Calculated properties

Q: What does HISS give for an O vacancy in the interfacial region between Al₂O₃ and the In-terminated InAs(001) substrate (0.4 Å into the amorphous Al2O3 from interface 1, the upper cation-terminated (001) face of InAs against Al2O3) (remark: one site in one model; one charge is only metastable; includes a wider rearrangement of the stack; a lower structure may be missing; the same calculation in HSE06 missed its lab check)?
A: The ε(+2/+1) − E_VBM, InAs is 0.88 eV and the ε(+2/0) − E_VBM, InAs is 0.85 eV.